Simulation summary

According to r2SCAN, tetragonal CaLaAlO$_4$ in I4mm has a calculated density of 5.30 g/cc, an E$_{compound}$ − E$_{competing}$ phases of 29 meV/atom and a cohesion energy of 6.47 eV atom⁻¹.
At the r2SCAN level, tetragonal Ti$_{10}$CrSb$_5$ in I422 shows a calculated density of 6.51 g/cc, an E$_{compound}$ − E$_{competing}$ phases of 18 meV/atom, a cohesion energy of 4.44 eV atom⁻¹ and a density of states at the Fermi energy of 0.78 per eV per atom.
At the r2SCAN level, monoclinic Ir$_2$O$_5$ in C2/c shows a modulus of elasticity in shear of 99 GPa and an elastic modulus of 254 GPa.
At the r2SCAN level, usovite (Ba$_2$CaMgAl$_2$F$_{14}$) shows a formation energy per atom of -4.1 eV atom⁻¹.
According to r2SCAN, a (170)-oriented orthorhombic Zr$_2$CuGeSi$_3$ surface in Cmcm has an E$_{vac}$ − E$_F$ of 4.3 eV.
At the r²SCANh level, tetragonal PbMgGa$_2$N$_4$ in I-42m shows a calculated lowest direct bandgap of 1.54 eV, a calculated density of 6.84 g/cc and an E$_{compound}$ − E$_{competing}$ phases of 242 meV/atom.
According to PBEsol+DMFT at 600 K with a fixed double counting, MnP-type FeAs in Pnma has a smaller of the magnetic-ion shares of the valence and conduction band edge states in DMFT, taken as 0 when no gap exists or a wide band sets it of 0.00 % and a site-averaged persistent magnetic moment μ_Fe in DMFT of 0.71 μB.
According to r2SCAN, L12 TiZn$_3$ in Pm-3m has a modulus of elasticity in shear of 47 GPa and an elastic modulus of 124 GPa.
According to the RPA on the spins' coupling (on r²SCAN+U's orbitals), Li3Cr2(PO4)2F2 in P-1 (remark: too small to rank the orders) has a RPA ferromagnetic stabilization energy of -1 meV per magnetic atom.
At the r²SCAN+D4 level, monoclinic C$_3$H$_8$S$_2$ in P2$_1$/c shows a magnetic moment per atom of 0.0 Bohr magnetons per atom.
At the r²SCAN+rVV10 level, a (0001)-oriented rhombohedral Mg$_2$P$_2$Se$_6$ surface in R-3 shows a valence band maximum below the vacuum level of 6.3 eV.
At the the RPA on the volume (on r²SCAN's orbitals) level, Zn2SiTe4 in I-42m shows a V$_0$ (RPA) of 30.06 A^3/atom.
According to r²SCAN+rVV10, hexagonal CaAgBi in P6$_3$mc has a magnetic moment per atom of 0.0 Bohr magnetons per atom.
At the HSE06 level, rhombohedral Y$_2$CSe in R-3m shows a calculated lowest direct bandgap of 0.85 eV.
According to r²SCAN+U, a (100)-oriented cubic Ni$_2$TiO$_4$ surface in Fd-3m has a valence band maximum below the vacuum level of 6.9 eV.
At the r²SCAN+rVV10 level, tetragonal SrAgTeF in P4/nmm shows a formation energy per atom of -2.2 eV atom⁻¹.
According to HSE06, Ag2In2SeS3 in C2 has a calculated band gap of 1.3 eV.
According to PBEsol, SnGeO4 in Cmmm has a formation energy per atom of -1.7 eV atom⁻¹.
According to r2SCAN, a (110)-oriented FeSi-type MnSi surface has an E$_{vac}$ − E$_F$ of 4.9 eV.
At the r2SCAN level, the (112) surface of Nb5Ge3 in I4/mcm shows a surface energy per unit area of 2.0 J m⁻².
At the r²SCAN+DMFT at 600 K with a fixed double counting, paramagnetic level, Mn8Si2B3 in Pmmn shows a charge gap of the paramagnetic DMFT solution of 0.0 eV, a largest unscreened (instantaneous) local moment along one axis within DMFT of 2.82 μB and a long-time local moment from DMFT of 2.35 μB.
At the r²SCAN+rVV10 level, the (102) surface of chalcopyrite CdGeP2 in I-42d shows a surface energy per unit area of 0.9 J m⁻².
At the r2SCAN level, a (112)-oriented CaBe2Ge2-type BaPt$_2$As$_2$ surface shows an E$_{vac}$ − E$_F$ of 3.6 eV.
At the PBEsol+DMFT at 600 K with a fixed double counting level, orthorhombic Ti$_4$Ni$_2$As$_3$ in Amm2 shows a smaller of the magnetic-ion shares of the valence and conduction band edge states in DMFT, taken as 0 when no gap exists or a wide band sets it of 0.00 %.
According to r2SCAN, monoclinic wolframite ScNbO$_4$ has a bulk modulus K of 180 GPa.
At the r²SCAN+rVV10 level, monoclinic Ba$_2$CaP$_2$ in P2$_1$/c shows a formation energy per atom of -1.3 eV atom⁻¹.
At the r2SCAN level, monoclinic La$_2$Pd$_2$Sn in C2/c shows a calculated density of 8.29 g/cc, a cohesion energy of 4.81 eV atom⁻¹ and a density of states at the Fermi energy of 0.264 per eV per atom.
According to r²SCAN+rVV10, monoclinic FeVTe$_3$ in P2$_1$/m has a formation energy per atom of -0.3 eV atom⁻¹.
At the G₀W₀@r²SCAN (with r²SCAN's spin-orbit coupling added) level, tetragonal Ca$_4$Bi$_2$O in I4/mmm shows a calculated min. direct gap (G0W0, incl. SOC) of 1.78 eV and a calculated E$_g$,dir − E$_g$ (G0W0+SOC) of 0.29 eV.
According to r2SCAN, orthorhombic Zr$_3$P in Cmcm has a magnetic moment per atom of 0.0 Bohr magnetons per atom.
According to r2SCAN, cubic Li$_2$PtAl in F-43m has a calculated band gap of 0.0 eV.
According to r²SCAN+rVV10, cubic Cd$_4$TeSe$_3$ in P-43m has a formation energy per atom of -0.7 eV atom⁻¹.